{"formula": "a Si dangling bond (backed by three N) with added O near the interface of SiO2 on Si3N4", "case": "2.0 Å into the amorphous Si3N4 from interface 1", "xc": "DFT-HSE06", "remark": "one site in one model; shallow levels aren't counted; a lower structure may be missing; the defect moves or rebonds away from this site", "lowest-formation-energy charge state with the Fermi level at the valence band edge of amorphous Si3N4 [e]": 0.00, "stable defect charge for the Fermi level at the bottom of the conduction band of amorphous Si3N4 [e]": -1}